DFT results

Task: estimate the GLLB-SC result for AlGaInP₃ (P3m1, no. 156).
Answer: theoretical minimum vertical band gap 1.818 eV

Task: estimate the AM05 result for a nanosheet of Hf₂Pt₂S₅Se₃ (+1.5% in-plane biaxial strain).
Answer: theoretical minimum vertical band gap 1.327 eV

Task: estimate the GGA-PBEsol result for GeSi₁₀Sn (Cm, no. 8).
Answer: theoretical minimum vertical band gap 0.381 eV

Q: What does GGA-PBE give for α-Ga2O3 (R-3c) (+1% biaxial strain in the (0001) plane, other dimensions held)?
A: The theoretical minimum vertical band gap is 2.364 eV.
When unstrained Ga2O3 (α (corundum), R-3c) is measured, the smallest direct gap is 5.3 eV.

Q: What does HSE06@PBE give for HZO (HfZrO₄) (Cmmm, no. 65)?
A: The theoretical minimum vertical band gap is 5.668 eV.

Q: What does PBE+D3(BJ) give for AgBiCl4 (C2/m)?
A: The theoretical minimum vertical band gap is 1.647 eV.

Q: What does LDA give for SrAl2HfO6 (P4/mmm)?
A: The theoretical minimum vertical band gap is 2.743 eV.

Task: estimate the mBJ result for GaO₈Si₂V (I4̄m2, no. 119).
Answer: theoretical minimum vertical band gap 1.957 eV

Q: What does revPBE give for Cd2AlNbS6 (R3)?
A: The theoretical minimum vertical band gap is 1.095 eV.

Task: estimate the HSE result for AsGa₄P₃ (P4̄m2, no. 115).
Answer: theoretical minimum vertical band gap 2.111 eV

Q: What does r²SCAN give for Hf₂O₆Sn (Immm, no. 71)?
A: The theoretical minimum vertical band gap is 2.605 eV.

Task: estimate the WC result for BaO₆PbTi₂ (Amm2, no. 38).
Answer: theoretical minimum vertical band gap 2.455 eV

Q: What does GGA-PBE give for In₂O₉Si₃ (P6₃/mcm, no. 193)?
A: The theoretical minimum vertical band gap is 2.355 eV.

Q: What does GGA-PBE give for hexagonal InGaO3 (P63/mmc) (-2% biaxial strain in the (0001) plane)?
A: The theoretical minimum vertical band gap is 1.998 eV.
Experiment gives unstrained InGaO3 (β-Ga2O3 type, C2/m) a band gap of 3.3 eV (approximate).

Q: What does PBEsol0 give for Ce₂O₆Zr (P3̄m1, no. 164)?
A: The theoretical minimum vertical band gap is 4.217 eV.

Q: What does r²SCAN give for O₄SiSn (P2, no. 3) (+0.8% (010) biaxial strain)?
A: The theoretical minimum vertical band gap is 2.796 eV.

Task: estimate the HSE06@PBE result for GeSiN2O (Cc).
Answer: theoretical minimum vertical band gap 5.619 eV

Q: What does r²SCANh give for wurtzite cadmium selenide?
A: The theoretical minimum vertical band gap is 1.566 eV.
When it is measured, the band gap is 1.74 eV (α, 298 K).

Q: What does GGA-PBE give for O₆Si₂Zr (C222, no. 21) (under +3% shear between [001] and [100])?
A: The theoretical minimum vertical band gap is 5.257 eV.

Q: What does WC give for NbO₆Rb₂Ta (Fm3̄m, no. 225) (at the lattice parameters of K₂TaNbO₆)?
A: The theoretical minimum vertical band gap is 1.785 eV.

Q: What does GW (G0W0 from LDA) give for zinc selenide (ZnSe)?
A: The theoretical minimum vertical band gap is 1.813 eV.
When it is measured, the band gap is 2.7 eV (p-type).

Task: estimate the HSE06@PBE result for S₂SnZn (P6̄m2, no. 187).
Answer: theoretical minimum vertical band gap 1.506 eV

Task: estimate the GGA-PBEsol result for GaInSe₄Tl₂ (I4̄2m, no. 121) (ε_[001] = +4.5%, uniaxial).
Answer: theoretical minimum vertical band gap 0.716 eV

Q: What does HSE06@PBE give for potassium hexabromoselenate (K₂SeBr₆) (Fm3̄m, no. 225) (ε_[111] = +1%, uniaxial)?
A: The theoretical minimum vertical band gap is 2.749 eV.